Q: What does r2SCAN+rVV10 give for BaLi4Sb2 (R-3m)?
A: The modulus of rigidity (G) is 26 GPa and the Young's modulus of elasticity is 60 GPa.

Q: What does DFT-r2SCAN give for Ni6B5 (Cmcm)?
A: The modulus of rigidity (G) is 97 GPa and the Young's modulus of elasticity is 259 GPa.

Task: estimate the DFT-r2SCAN result for W2La2O9 (Pbcn).
Answer: modulus of rigidity (G) 44 GPa and Young's modulus of elasticity 110 GPa

Task: estimate the r2SCAN+rVV10 result for SnRb2Te4 (P-1).
Answer: modulus of rigidity (G) 5 GPa and Young's modulus of elasticity 12 GPa

Q: What does DFT-r2SCAN give for La5CsGe2Te4 (P-3m1)?
A: The modulus of rigidity (G) is 22 GPa and the Young's modulus of elasticity is 56 GPa.

Q: What does DFT-r2SCAN give for Mg2Pd5Te (Pbam)?
A: The modulus of rigidity (G) is 30 GPa and the Young's modulus of elasticity is 84 GPa.

Task: estimate the DFT-r2SCAN result for Ni2La3Si2 (Immm).
Answer: modulus of rigidity (G) 24 GPa and Young's modulus of elasticity 65 GPa

Q: What does r2SCAN+U give for dicalcium ferrite (Ca2Fe2O5) (R-3m)?
A: The modulus of rigidity (G) is 57 GPa and the Young's modulus of elasticity is 150 GPa.